{"formula": "Nb₃Ta₂C₄(201)", "sg": "#12", "xc": "DFT (r2SCAN)", "surface energy [J/m^2]": 2.21}